Simulation summary

r2SCAN gives LaPt2Si (#63) a mean net atomic charge of La from Bader analysis of 1.67 e, a mean net atomic charge of Pt from Bader analysis of -1.34 e and a mean net atomic charge of Si from Bader analysis of 1.01 e.

r2SCAN gives Ti5MnFe6 (#71) a ρλ along the worst axis of 14.5 ×10⁻¹⁶ Ω m² and a spin polarization of the current of 11 %.